Compound  Symmetry  Theory  Nitrogen electric field gradient (Vzz) [×10²¹ V/m²]  Asymmetry parameter η of the N EFG tensor  Magnitude of the N quadrupole coupling constant [MHz]  Highest NQR transition frequency for N [MHz]  Lead electric field gradient (Vzz) [×10²¹ V/m²]  Asymmetry parameter η of the Pb EFG tensor
C3H7Br2NO2Pb  P2_1/c, No. 14  r2SCAN+rVV10  1.65  0.71  0.817  0.757  6.46  0.54